Simulation summary

CaHgAl4Ge2 in R-3m by PET-OMat-S (machine-learned potential) => lowest zone-center optical phonon frequency (negative if imaginary) 33.07 cm-1
Hg$_{2}$Pt$_{2}$Ga in C2/c by PET-OMat-S (machine-learned potential) => lowest zone-center optical phonon frequency (negative if imaginary) 32.49 cm-1
CdPtPd$_{2}$ in P4/mmm by HSE06 => lowest zone-center optical phonon frequency (negative if imaginary) 100.1 cm-1
AgNaIn$_{2}$Se$_{4}$ in I$\bar{4}$2m by PET-OMat-S (machine-learned potential) => lowest zone-center optical phonon frequency (negative if imaginary) 37.20 cm-1
Zr$_{4}$AlCN$_{4}$ in Imm2 by MACE-MPA-0 (machine-learned potential) => lowest zone-center optical phonon frequency (negative if imaginary) -223.8 cm-1
Ag$_{7}$Al in Fmmm by EAM (force field) => lowest zone-center optical phonon frequency (negative if imaginary) 67.90 cm-1
PdAuAgIn in F$\bar{4}$3m by MACE-MPA-0 (machine-learned potential) => lowest zone-center optical phonon frequency (negative if imaginary) 95.30 cm-1
Ni3RhPt2 in P3m1 by MACE-MPA-0 (machine-learned potential) => lowest zone-center optical phonon frequency (negative if imaginary) 30.76 cm-1
HfSi$_{3}$C$_{4}$ in Amm2 by GFN1-xTB (tight binding) => lowest zone-center optical phonon frequency (negative if imaginary) 104.7 cm-1
Zr2Si5C7 in R3m by PET-OMat-S (machine-learned potential) => lowest zone-center optical phonon frequency (negative if imaginary) -39.37 cm-1
TaCoSi in F$\bar{4}$3m by WC => lowest zone-center optical phonon frequency (negative if imaginary) 276.1 cm-1
MnCr$_{5}$ in Cmmm by PET-OMat-S (machine-learned potential) => lowest zone-center optical phonon frequency (negative if imaginary) 115.3 cm-1
C12H30I4N2 in C2/m, at 1.5 GPa by PBEsol => lowest zone-center optical phonon frequency (negative if imaginary) 33.03 cm-1, average ε$_{∞}$ 3.859, static refractive index n(0) averaged over directions 1.964
MgZnS$_{2}$ in P$\bar{4}$m2 by PBEsol => lowest zone-center optical phonon frequency (negative if imaginary) 95.96 cm-1, average ε$_{∞}$ 5.021, static refractive index n(0) averaged over directions 2.241, birefringence (n$_{e}$ − n$_{o}$) -0.035
BeNi2Si in P4/mmm by LDA => lowest zone-center optical phonon frequency (negative if imaginary) 158.1 cm-1
BeHg$_{3}$S$_{2}$Te$_{2}$ in R3m by PBEsol => lowest zone-center optical phonon frequency (negative if imaginary) 14.12 cm-1
Nb$_{2}$ZnAl$_{3}$ in R$\bar{3}$m by HSE06 => lowest zone-center optical phonon frequency (negative if imaginary) 117.3 cm-1
In$_{2}$GaAlSb$_{4}$ in Amm2, +1% biaxial strain in the (001) plane, other dimensions held by PBEsol => lowest zone-center optical phonon frequency (negative if imaginary) 35.16 cm-1
Ti$_{2}$FeCu$_{9}$ in P4/mmm by PET-OMat-S (machine-learned potential) => lowest zone-center optical phonon frequency (negative if imaginary) 70.94 cm-1
MnIr$_{2}$Ge in Fm$\bar{3}$m by PET-OMat-S (machine-learned potential) => lowest zone-center optical phonon frequency (negative if imaginary) 105.0 cm-1
alpha-krypton(II) fluoride, at 4 GPa by rVV10 => lowest zone-center optical phonon frequency (negative if imaginary) 190.2 cm-1
AgNiCuAl in Pmmm by optPBE-vdW => lowest zone-center optical phonon frequency (negative if imaginary) 90.39 cm-1
V$_{9}$Cr$_{4}$ in R$\bar{3}$m by PET-OMat-S (machine-learned potential) => lowest zone-center optical phonon frequency (negative if imaginary) 87.27 cm-1
NbV4Co in F-43m by r2SCAN (remark: doubtful) => lowest zone-center optical phonon frequency (negative if imaginary) 128.6 cm-1
Ta$_{3}$Sb$_{2}$ in R$\bar{3}$m by PBEsol => lowest zone-center optical phonon frequency (negative if imaginary) 46.84 cm-1
SiGe in P-3m1 by PET-OMAD-S (machine-learned potential) => lowest zone-center optical phonon frequency (negative if imaginary) 60.05 cm-1
Tl$_{4}$CdHgSi$_{2}$Se$_{8}$ in P$\bar{4}$2m by PBEsol => lowest zone-center optical phonon frequency (negative if imaginary) 12.83 cm-1, E$_{onset}$ (α = 10 μm⁻¹) 1.885 eV, reflectance R at λ = 589 nm 37.88 %, refractive index n (λ = 589 nm) 3.966, refractive index n (λ = 193 nm) 1.685, extinction coefficient at 193 nm 2.074
Cs$_{4}$RhO$_{4}$ in C2/m by MACE-MPA-0 (machine-learned potential) => lowest zone-center optical phonon frequency (negative if imaginary) 47.19 cm-1
Ta$_{5}$W$_{4}$Mo in P4/mmm by HSE06 => lowest zone-center optical phonon frequency (negative if imaginary) 31.90 cm-1
FrCs$_{2}$Ag$_{3}$Sb$_{2}$ in R$\bar{3}$m by PBEsol => lowest zone-center optical phonon frequency (negative if imaginary) 22.21 cm-1, average ε$_{∞}$ 7.913, static refractive index n(0) averaged over directions 2.813
YRu3AlBi in P-6m2 by PET-OMat-S (machine-learned potential) => lowest zone-center optical phonon frequency (negative if imaginary) -72.82 cm-1
Cd$_{4}$SnSTe$_{4}$ in R$\bar{3}$m by PET-OMAD-S (machine-learned potential) => lowest zone-center optical phonon frequency (negative if imaginary) -33.37 cm-1